Q: What does r2SCAN molecular dynamics give for a recoil event initiated on the magnesium sublattice of MgO (Fm-3m) (bonded to 6 O, 184-atom cell at 0 K, kicked along [-1 -0.88 -0.23], 42° from pointing at a bonded neighbour, on a line that passes 0.6 Å from the Mg atom 2.9 Å ahead) (remark: this method missed its lab check in oxides; may depend on the cell's size, as an interstitial ended nearer an image of its vacancy; from the kinematics of one head-on collision with a free atom)?
A: The minimum Xe ion energy to give the threshold recoil (for any lasting damage) is 134 eV and the minimum electron energy to give the threshold recoil (for any lasting damage) is 520 keV.